DFT results

## interstitial Ru inside the layer in free-standing monolayer 2H-WS2
r²SCAN+rVV10 results
remark: the same atoms are lower as another defect; not checked against measurements
formation energy when neutral (from hcp Ru): 5.78 eV